Calculated properties

formula, space group, case, functional, remark, result
MoTiSiGe3, C2, -1.5% biaxial strain in the (010) plane, r²SCAN, without LO-TO splitting, highest optical phonon frequency at Γ 387 cm⁻¹
ordered Hf0.25Zr0.75N, #221, -, SOGGA, -, average DOS within approximately ±0.2 eV of the Fermi level 0.318 states/eV per atom; isotropic shear modulus μ (Hill approximation) 168.2 GPa; VRH-averaged elastic modulus E 420.4 GPa; elastic tensor component C11 632.2 GPa; elastic tensor component C12 104.2 GPa; elastic tensor component C44 123.3 GPa